Simulation summary

* BiMo/Al$_2$O$_3$: r2SCAN (remark: a learned potential made the glass; this method failed a lab check: effective work function on HfO₂) EWF 4.340 eV
* Y$_2$O$_3$(110)/Co(0001) interface: r2SCAN+rVV10 interfacial separation 2.03 Å
* CdZnTe$_2$(001) [zincblende (100)] on a Te(10-10) substrate: r2SCAN+rVV10 W$_{sep}$ 0.28 J m⁻², shortest film–substrate distance 2.88 Å, interfacial dipole 0.53 eV
* Yb$_3$Si$_5$/BeTe(110) contact: r2SCAN energy per unit interface area -0.19 J m⁻²
* monolayer MoSi2N4 on graphite: r2SCAN+rVV10 with HSE06 band edges (remark: this method failed a lab check: a barrier's change between two contacts, against spectra) E$_c$ − E$_F$ at the interface 0.953 eV, E$_F$ − E$_v$ at the interface 1.424 eV
* P-3m1 TiTe2(0001) on Pm-3m NbO(110): r2SCAN+rVV10 W$_{sep}$ 0.96 J m⁻², shortest film–substrate distance 2.81 Å, ΔΦ (film relative to the substrate) 2.50 eV
* Pt$_2$Si/Si(001) contact, with N segregation: r2SCAN energy per unit interface area 0.45 J m⁻²
* ScAs/Si(111) contact: r2SCAN energy per unit interface area 0.47 J m⁻²
* TaIr$_3$(100) on a MgO(100) substrate: r2SCAN+rVV10 (remark: this method failed a lab check: work of separation) W$_{sep}$ 1.17 J m⁻²
* zinc replacing gallium or indium at the interface of TiN(001) on In$_{0.5}$Ga$_{0.5}$As(001), at a coverage of 1.44 × 10¹⁴ atoms cm⁻²: HSE06 (remark: the Fermi level reaches a band edge; an idealized interface; the same calculation in r2SCAN failed its lab check on Si and Ge) electron injection barrier at the contact 0.71 eV, p-type Schottky barrier height -0.08 eV
* PdTe$_2$/AlN(000-1) contact: r2SCAN energy per unit interface area 1.81 J m⁻²
* ZnSiAs$_2$(100) with a cubic ZnS(100) overlayer, coincidence cell 3: r2SCAN+rVV10 with dielectric-dependent hybrid r2SCAN band edges (remark: not checked against measurements) valence-band offset (film minus the substrate) -1.34 eV, conduction-band offset (film minus the substrate) 0.85 eV